We ran vdW-DF on HfZrVS6 (R3) and found that its net magnetic moment μ is 0.11 Bohr magnetons per atom.
When PdTe2Br6 (P-1, triclinic) (under 8 GPa) is calculated with MS-B86bl, the calculated Eg is 0.84 eV.
When WMo2Ni2 (I4mm, tetragonal) (uniaxially strained by -0.8% along [001]) is calculated with r²SCAN, the average transverse strain is 0.223 %.
We ran HSE06 on Li3CuF6 (R3, rhombohedral) (remark: doubtful: the cells may be in different spin or electronic states, so their differences needn't come from the stated change) and found that its net magnetic moment μ is 0.20 Bohr magnetons per atom.
We ran PET-OMat-S (machine-learned potential) on TiCoPtAl (F-43m, cubic) (uniaxially strained by +2.4% along [001]) and found that its V/N is 14.2 Å³ per atom.
When BaYFe2O5 (P4/mmm, tetragonal) is calculated with LAK (remark: not the ground state), the net magnetic moment μ is 1.00 Bohr magnetons per atom.
When Ca2BiInS5 (Cmc2_1, orthorhombic) (under 4 GPa) is calculated with CHGNet 0.3.0 (machine-learned potential), the V/N is 21.9 Å³ per atom.
We ran r2SCAN+D3(BJ) on TiSOCl6 (P-1, triclinic) (-3% (001) biaxial strain) (remark: doubtful) and found that its me* is 2.83 mₑ.
We ran SevenNet-0 (machine-learned potential) on KLi2IrH6 (P-3m1, trigonal) and found that its elastic stiffness c44 is 2.62 GPa and its νH is 0.308.
We ran MACE-MPA-0 (machine-learned potential) on Cu2AgIn4 (R-3m) (remark: without LO-TO splitting) and found that its ω_max(Γ) is 163 cm⁻¹.
We ran PBEsol on Ti5C2N3 (Immm, orthorhombic) and found that its minimum optical phonon frequency ω_min at the Γ point (imaginary modes negative) is 179.4 cm⁻¹.
When CsAcTe2 (P6_3/mmc, hexagonal) is calculated with SevenNet-l3i5 (machine-learned potential), the K0 is 20 GPa.